DFT results

formula, space group, method, result, observed
monoclinic FeScTa2O8, "P2/m, no. 10", HSE06, narrowing of the HSE06 gap on aligning the spins 0.10 eV; HSE06 gap with parallel spins 3.33 eV, -
rhombohedral CrWI6, "R3, no. 146", r²SCAN+rVV10, formation energy -0.35 eV per atom, -
Fe3Ir, P4/mmm, r2SCAN, largest atomic moment 3.08 μB; magnetisation 2.18 T; size of the spin polarisation at Fermi level 12 %; lead of parallel spins over the best other order 128.5 meV per magnetic atom, -
tetragonal Gd2MgPd2, "P4/mbm, no. 127", PBE, volume 23.1 Å³ per atom, -
monoclinic PbAuF8, "C2/m, no. 12", PBE, largest atomic moment 0.37 μB; magnetisation 0.00 T; lead of parallel spins over the best other order -22 meV per magnetic atom, -
KBrF4, I4/mcm, DD-r²SCANH with spin-orbit coupling, excess of the least direct gap over the band gap by DD-r2SCANH 0.04 eV, -
triclinic CmHfTaO6, "P-1, no. 2", HSE06, calculated band gap 5.10 eV, -
CsRu2P2, I4/mmm, r²SCAN+rVV10, calculated band gap 0.00 eV, -
orthorhombic Ca2CrO3, "Immm, no. 71", r2SCAN, net magnetic moment 0.00 μB per atom, -
CsTlO2, I-42d, r²SCAN+rVV10, formation energy -1.13 eV per atom, -
orthorhombic LuIr2B2, "Fddd, no. 70", r2SCAN, energy above competing phases 15 meV/atom, -
tetragonal Fe2WO6, "P4_2/mmc, no. 131", PBE, net magnetic moment 0.00 μB per atom, -
tetragonal CsPdPS4, "I4/mcm, no. 140", r²SCAN+rVV10, formation energy -0.74 eV per atom, -
beta-Ag2HgI4, -, r²SCAN+rVV10, density 6.03 g/cm³; energy above competing phases 5 meV/atom; cohesive energy 2.13 eV/atom, density = 6.02 g/cm³
BeB2C2, Cc, "a learned potential, at 300 K with vibrations, on a structure that the potential relaxed and DFT didn't", volume at 300 K with vibrations by a learned potential 7.90 Å³ per atom, -
OsCuAl2, Cmme, r2SCAN, volume 13.3 Å³ per atom, -